formula  symmetry  case  functional  remark  change in the rigid work of separation per S atom (from the pure crystal's) [eV]  peak traction (in rigid separation) [GPa]  relative change in the peak traction (from the pure crystal's) [%]
cubic copper (Cu)  Fm-3m  brittle cleavage along a (111) sheet of S solutes occupying Cu lattice sites, 4.52 S atoms/nm² (1 per 4 primitive surface cells), charge-neutral supercell, cleaved between atomic layers 2.06 Å apart  r2SCAN  not checked against measurements  -1.38  15.1  -32.2